Calculated properties

At the DD-RSH-CAM level, ScGaAl₂N₄ (Cm) shows a calculated smallest direct gap of 4.995 eV.